{"formula": "B4CoFe3", "sg": "Pm, No. 6", "xc": "r2SCAN", "average Bader charge of Fe [e]": 0.55, "average Bader charge of Co [e]": 0.24, "average Bader charge of B [e]": -0.47}
{"formula": "Ga2MnSc", "sg": "Cmcm, No. 63", "xc": "r2SCAN", "average Bader charge of Sc [e]": 1.51, "average Bader charge of Mn [e]": 0.03, "average Bader charge of Ga [e]": -0.77}